Calculations on the reaction TaF5(g) + 13/2 SiH2I2(g) → TaSi2(s) + 5/4 SiF4(g) + 13/4 SiI4(g) + 13/2 H2(g) with optB88-vdW//rev-vdW-DF2 (remark: this method missed its lab check, putting depositions too far uphill) yield an electronic reaction energy of -2.37 eV, a reaction free energy with each gas at 1 bar (200 °C) of -3.50 eV, a reaction free energy with each gas at 1 bar (300 °C) of -3.70 eV and a reaction free energy with each gas at 1 bar (400 °C) of -3.91 eV.
With DD-r2SCAN, we obtain for interstitial Si in zinc-blende SiGe (F-43m) (an ordered alloy, in its lowest form at each charge) (remark: not checked against measurements) a relaxation volume (charge 0) of 15.2 Å³, a slope of the formation energy with tensile biaxial strain in the (001) plane (charge 0, minimum over orientations) of -136 meV/%, a slope of the formation energy with tensile biaxial strain in the (001) plane (charge 0, maximum over orientations) of -91 meV/%, a slope of the formation energy with tensile strain under uniaxial stress along [110] (charge 0, minimum over orientations) of -122 meV/% and a slope of the formation energy with tensile strain under uniaxial stress along [110] (charge 0, maximum over orientations) of -10 meV/%.
Calculations on an O atom (bonded to 1 In and 3 Zn; 2.73 Å from the defect) at interstitial H (charge -1; as H on metal; nearest metals Ga at 1.6 Å, In at 2.2 Å, Zn at 2.5 Å, In at 3.4 Å and Ga at 3.5 Å) in non-crystalline In–Ga–Zn oxide with [In]:[Ga]:[Zn] = 1:1:4 with HSE06 on r2SCAN geometries (remark: such values missed their lab check; a learned potential made the glass; usually not the lowest form at this charge; includes a lasting rearrangement of the glass) yield a quadrupole coupling C_Q of ¹⁷O of -2.19 MHz.
With PBEsol ΔSCF on r2SCAN+rVV10 geometries, we obtain for a C atom (bonded to H and 2 N) of intact adsorbed imidazole on amorphous HfO2 with 6.7 OH per nm² (coverage 0.84 per nm²) (remark: its lab check passed, but had no case like this; one small patch, and a learned potential made the glass) a core-level C 1s binding energy (from the vacuum level of the adsorbate-free surface, calibrated to one measured line) of 291.10 eV.
Calculations on Ru on Ni's site in amorphous Ni55W45 (mean over sites) with PBEsol on r2SCAN geometries (remark: not checked against measurements; a learned potential made the glass) yield a substitution energy (against bulk Ru and bulk Ni) of 0.22 eV.
Calculations on reacted SF6 (split into FS (on W) and 5 × F (on W)) on pristine W(110) (coverage 0.88 × 10¹⁴ cm⁻²) with r2SCAN on r2SCAN+rVV10 geometries (remark: other products may be lower) yield a work function with the adsorbate of 5.67 eV.
With hybrid DFT (HSE06), we obtain for the carbon–carbon complex (C_i–C_Si) in elemental silicon-I (most stable configuration of each charge state) (remark: the spin is unsure) a relaxation volume (charge 0) of -6.8 Å³, a slope of the formation energy with tensile biaxial strain in the (001) plane (charge 0, minimum over orientations) of -34 meV/%, a slope of the formation energy with tensile biaxial strain in the (001) plane (charge 0, maximum over orientations) of 225 meV/%, a slope of the formation energy with tensile strain under uniaxial stress along [110] (charge 0, minimum over orientations) of -16 meV/% and a slope of the formation energy with tensile strain under uniaxial stress along [110] (charge 0, maximum over orientations) of 105 meV/%.
With r2SCAN+rVV10, we obtain for oxygen-deficient, aluminum-doped HfO2 in the polar Pca21 structure (compensating vacancies on 1.56% of O sites, dopants on 6.25% of cation sites and filling adjacent cation layers one by one along the c axis) (relaxed lattice, Hf30Al2O63 simulation cell) an effective coordination number of Al of 4.7, a mean bond length of Al of 1.881 Å, an effective coordination number of Hf of 6.7, a mean bond length of Hf of 2.126 Å, an effective coordination number of O of 3.3 and a mean bond length of O of 2.106 Å.
With DFT (r2SCAN), we obtain for a boron dopant on a silicon site (B_Si) in α-quartz silicon(IV) oxide a Bader charge of the B atom (defect charge -1) of 2.49 e.
Calculations on the gas-phase reaction InMe2(NHiPr) → InMe2 + NHiPr with a collision-limit estimate on ωB97M-V//PBE0-D3(BJ) (remark: not checked against measurements) yield a log10 of an upper bound on the high-pressure rate constant in s⁻¹ (200 °C) of -12.7, a log10 of an upper bound on the high-pressure rate constant in s⁻¹ (300 °C) of -6.9 and a log10 of an upper bound on the high-pressure rate constant in s⁻¹ (400 °C) of -2.9.
With r2SCAN ΔSCF on r2SCAN+rVV10 geometries, we obtain for a C atom (bonded to 3 H and N; one of 9 alike) of intact adsorbed Ta(NMe2)5 on pristine Rh(111) (coverage 1.01 × 10¹⁴ cm⁻²) (remark: not checked against measurements; at best metastable, as a reacted form is lower) an initial-state part of the C 1s shift (relative to C bonded to 3 H and N in gaseous Ta(NMe2)5, after adding the adsorbate-free surface's work function) of 1.78 eV.
With r2SCAN+rVV10, we obtain for a shorted capacitor of wurtzite AlN (0001) between Rh(110) electrodes (8 cation planes thick, fcc Rh strained to fit the film, abrupt single-domain model, planes counted from the interface that the polarization points away from) (remark: not checked against measurements) a density of states at the Fermi level in cation plane 1 of 0.016 per eV per cation, a density of states at the Fermi level in cation plane 2 of 0.0014 per eV per cation, a density of states at the Fermi level in cation plane 3 of 0.00017 per eV per cation, a density of states at the Fermi level in cation plane 4 of 2.6e-05 per eV per cation, a density of states at the Fermi level in cation plane 5 of 6e-05 per eV per cation and a density of states at the Fermi level in cation plane 6 of 0.00045 per eV per cation.
Calculations on vanadium (V, which isn't a vacancy) on Ga's site in beta-Ga2O3 (C2/m) (on the 4i site with 6 O neighbours at a mean 2.00 Å) with r2SCAN with HSE06 band edges (remark: this method missed its lab check on levels) yield a zero phonon line (hole capture at charge 0) of 2.71 eV, a relaxation energy (hole capture at charge 0) of 0.89 eV, a mean phonon energy (hole capture at charge 0) of 78 meV, a lower bound on the Huang Rhys factor (hole capture at charge 0) of 11.3, a classical barrier to nonradiative capture (hole capture at charge 0) of 0.94 eV and an emission width at 300 K (hole capture at charge 0) of 0.65 eV.
With LAK on r2SCAN geometries, we obtain for a Zn atom (bonded to 4 O; 3.73 Å from the defect) at interstitial H (charge -1; as H on metal; nearest metals In at 1.7 Å, Ga at 2.8 Å, Ga at 3.5 Å and Zn at 3.7 Å) in low-density amorphous structure of InGaZnO4 at 4.75 grams per cubic centimetre (remark: such values missed their lab check; a learned potential made the glass; usually not the lowest form at this charge) a quadrupole coupling C_Q of ⁶⁷Zn of 44.7 MHz.
Calculations on the gas-phase reaction SnMe3(GeH3) → SnMe3 + GeH3 with a collision-limit estimate on ωB97M(2)//PBE0-D3(BJ) (remark: not checked against measurements) yield a log10 of an upper bound on the high-pressure rate constant in s⁻¹ (200 °C) of -12.2, a log10 of an upper bound on the high-pressure rate constant in s⁻¹ (300 °C) of -6.9 and a log10 of an upper bound on the high-pressure rate constant in s⁻¹ (400 °C) of -3.2.
Calculations on a Pca2_1 ZrO2 (100) slab in vacuum (6 cation layers) (biaxially strained by +3%, bare surfaces, polar axis [001]) with r2SCAN+rVV10 (remark: not checked against measurements; it may have no barrier to the lower form; only metastable) yield a surface energy (mean of both faces, relative to the equally strained crystal) of 1.9 J/m2, an energy relative to the bulk monoclinic (P21/c) phase without strain of 655.8 meV per cation, an energy above the lowest structure found for this film of 123 meV per cation and a magnitude of the difference between its faces' vacuum levels of 0.16 eV.
With r2SCAN ΔSCF on r2SCAN+rVV10 geometries, we obtain for a Hf atom (bonded to 4 N, and to O of the surface) of intact adsorbed Hf(NMe2)4 on bare MgO (100) substrate (coverage 0.71 × 10¹⁴ cm⁻²) (remark: its lab check passed, but had no case like this; its calibration, in a metal, may not carry over; less sure for a transition metal in a compound) a core-level Hf 4f7/2 binding energy (from the vacuum level of the adsorbate-free surface, calibrated to one measured line) of 20.06 eV.
With r2SCAN+rVV10, we obtain for TiO2 in the rutile structure with Al on 2 of the Ti sites and 1 O site left vacant in 8 formula units (lowest-energy config. found, (110) film, ε_biaxial = +2%, SG Cm, ideal rutile axes a ≤ b) (remark: this method missed its lab check; the cell is polar, so this may be a frozen ferroelectric's response; r2SCAN+rVV10 missed a lab check of how strain shifts anatase's soft mode; undoped rutile TiO2 comes out much too soft) a soft-mode frequency along a of 131 cm-1, a soft-mode frequency along b of 131 cm-1, a soft-mode frequency along c of 129 cm-1, a soft-mode share of the ionic permittivity along a of 0.12, a soft-mode share of the ionic permittivity along b of 0.12 and a soft-mode share of the ionic permittivity along c of 0.15.
With r2SCAN with HSE06 band edges, we obtain for arsenic in an interstitial position (As_i) in sapphire (aluminum(III) oxide) (remark: a lower state may be missing; the guest may have taken a host atom's site; the host's gap may be too narrow) a transition level above valence band (-1/-3) of 6.08 eV and a transition level below conduction band (-1/-3) of 2.03 eV.
With transition-state theory on rev-vdW-DF2//r2SCAN+rVV10, we obtain for the reaction CoCp2 → Co(C5H5)* + C5H5* (CoCp2 = bis(cyclopentadienyl)cobalt) on bare Co(0001) (0.84 nm² cell, gas at 10 Pa) (remark: this method missed its lab check on sticking probabilities; crowded by its periodic images; from a constrained structure, not a true saddle; the adsorbed molecule has a nearly broken bond; with estimated vibrations) a log10 of the net rate per site in s⁻¹, ignoring competing reactions (150 °C) of 4.2, a log10 of the net rate per site in s⁻¹, ignoring competing reactions (250 °C) of 4.2, a log10 of the net rate per site in s⁻¹, ignoring competing reactions (350 °C) of 4.2 and a log10 of the net rate per site in s⁻¹, ignoring competing reactions (450 °C) of 4.0.
Calculations on the reaction N-TaCl4* + NH3 → N-TaCl3(NH2)* + HCl (co-reactant's ligand exchange; following N-H* + TaCl5 → N-TaCl4* + HCl; the grafted Ta is bonded to one N of the surface; one surface proton has also moved) on β-Si3N4(0001) terminated with 6.0 NH2 and 6.0 NH groups per nm² (slab model with a 1.50 nm² lateral cell) with transition-state theory on rev-vdW-DF2//r2SCAN+rVV10 (remark: r2SCAN+rVV10 missed its lab check on barriers; the products lie above the transition state; the saddle may be that of another motion) yield a log10 of the rate of crossing the barrier in s⁻¹ (from the gas at 1 Torr, per free site, 100 °C) of -3.0, a log10 of the rate of crossing the barrier in s⁻¹ (from the gas at 1 Torr, per free site, 200 °C) of -2.0, a log10 of the rate of crossing the barrier in s⁻¹ (from the gas at 1 Torr, per free site, 300 °C) of -1.4, a log10 of the rate of crossing the barrier in s⁻¹ (from the gas at 1 Torr, per free site, 400 °C) of -0.9, a log10 of the rate constant of crossing the barrier in s⁻¹ (from the adsorbed state, 100 °C) of -2.4 and a log10 of the rate constant of crossing the barrier in s⁻¹ (from the adsorbed state, 200 °C) of 0.5.
Calculations on an In atom (bonded to 5 O; to 6 O without the defect; 2.91 Å from the defect) at interstitial H (charge +1; as a hydroxyl; nearest metals Zn at 2.3 Å, In at 2.5 Å, Zn at 2.7 Å, Zn at 2.7 Å and Zn at 2.8 Å) in amorphous indium-zinc oxide (1:3 In:Zn) with DFT (r2SCAN) (remark: not checked against measurements; a learned potential made the glass; includes a lasting rearrangement of the glass; without the cell's charged background, about 0.2 eV higher per unit of positive charge; with the core hole its sign may differ) yield an initial-state In 1s binding-energy shift (relative to its element's mean in the defect-free film) of 0.05 eV and an initial-state In 1s binding-energy shift (relative to the same atom without the defect) of 0.20 eV.
With optB88-vdW//rev-vdW-DF2, we obtain for the reaction Al(N(CH3)2)* → Al* + N(CH3)2* on Mo(110) (remark: this method puts whole depositions too far uphill) a reaction energy (each species adsorbed separately) of -0.12 eV.
With transition-state theory on rev-vdW-DF2//r2SCAN+rVV10, we obtain for the reaction [C5H7O2]* + AlMe2(OiPr) → Me* + [C5H7O2]AlMe(OiPr)* (AlMe2(OiPr) = isopropoxodimethylaluminium) at a full inhibitor layer of acetylacetone (enol) (bound by Hacac → C5H7O2* + ½ H2; 2.7 per nm²) on bare Cu(111) (1.48 nm² cell, gas at 10 Pa) (remark: not checked against measurements; a product has no bond to the surface, and might desorb; from a constrained structure, not a true saddle; with estimated vibrations) a log10 of the net rate per site in s⁻¹, ignoring competing reactions (150 °C) of 4.4, a log10 of the net rate per site in s⁻¹, ignoring competing reactions (250 °C) of 4.3 and a log10 of the net rate per site in s⁻¹, ignoring competing reactions (350 °C) of 3.3.
Calculations on an oxygen self-interstitial (O_i) in wurtzite zinc monoxide (P63mc) (charge +1, spin 1/2, about C1 symmetry, nucleus: O with 1 O at 1.32 Å and 2 Zn at 2.07 Å, part of the defect and with the most spin, mean of 2 alike) with hybrid DFT (HSE06) yield a principal ¹⁷O hyperfine value (smallest in size) of 38.0 MHz, a principal ¹⁷O hyperfine value (middle in size) of 40.5 MHz, a principal ¹⁷O hyperfine value (largest in size) of -198 MHz and a core-polarization part of the isotropic ¹⁷O hyperfine coupling of 64.7 MHz.
With RPBE//rev-vdW-DF2, we obtain for an adlayer of cod on Si-terminated IrSi(011) (axes b < a < c) (1.57 nm² cell, cod: 1,5-cyclooctadiene) (remark: not checked against measurements; a forced packing, past saturation) a mean adsorption energy per adsorbate (negative if bound) (4.4 per nm²) of 2.29 eV.
With r2SCAN+rVV10, we obtain for initially bare bixbyite In2O3(111), after adsorbing 3.4 HCl per nm² (1.78 nm² cell) a highest occupied level of the slab (relative to vacuum) of -7.02 eV and a lowest unoccupied level of the slab (relative to vacuum) of -5.52 eV.
Calculations on hexagonal niobium(II) sulfide (P-6m2) (after r2SCAN structural relaxation) with HSE06 + Boltzmann transport with a constant mean free path (remark: the same calculation in r2SCAN missed its lab check) yield an ordinary weak-field Hall coefficient at 295 K (negative if electron-like) (field along a) of -0.950 ×10⁻¹⁰ m³/C, an ordinary weak-field Hall coefficient at 295 K (negative if electron-like) (field along c) of -1.27 ×10⁻¹⁰ m³/C and an ordinary weak-field Hall coefficient at 295 K (negative if electron-like) (averaged over directions) of -1.06 ×10⁻¹⁰ m³/C.
With ωB97X-D3(BJ), we obtain for the transition state of the gas-phase protolysis SiH(CH3)3 + HCOOH → SiH(CH3)2(OCHO) + CH4 (singlet path) a H-C distance (forming bond) of 1.33 Å and a H-C Mayer bond order (forming bond) of 0.47.
Calculations on interstitial H in amorphous In-Ga-Zn oxide (In:Ga:Zn = 1:2:1) (171-atom sample no. 7, Fermi level at the conduction band minimum, against ½H2) with HISS (remark: a learned potential made the glass; not checked against measurements; includes a lasting rearrangement of the glass) yield a formation energy at the most stable site (charge -1, as a hydroxyl beside two trapped electrons) of 0.07 eV.
Calculations on an isolated system of one neutral argon atom and one neutral potassium atom (lowest-lying state found, measured from the free-atom dissociation limit) with scalar-relativistic CCSD(T) (remark: not checked against measurements) yield an interaction energy (0.15 Å apart) of 11832.3 eV, an interaction energy (0.2 Å apart) of 6801.7 eV, an interaction energy (0.25 Å apart) of 4360.1 eV, an interaction energy (0.3 Å apart) of 2975.5 eV, an interaction energy (0.35 Å apart) of 2047.7 eV and an interaction energy (0.4 Å apart) of 1457.0 eV.
With BEEF-vdW on rescaled rev-vdW-DF2 geometries, we obtain for the Sb_Rh defect 2.3 Å beneath the Al/Rh-terminated (110) surface of RhAl (remark: the same calculation in rev-vdW-DF2 missed its lab check on pure metals; metastable, as a structure with a displaced host atom lies over 1 eV lower) a substitution energy (Sb taken from gaseous SbH3 minus 3/2 H2, Rh returned to solid Rh) of 2.57 eV and a segregation energy (from the like site 4.3 Å deep, negative if this site is favored) of -1.07 eV.